At the BLYP level, layered LiCoO2 [R-3m] (remark: the highest of several in any direction) shows a LO(Γ) frequency of 601 cm^-1.
At the LDA level, monoclinic NaB$_3$O$_5$ [No. 14] shows a unit cell dimension a of 8.685 Å, a length of lattice vector b of 11.028 Å, a unit-cell parameter c of 11.964 Å and a β of 90.12 deg.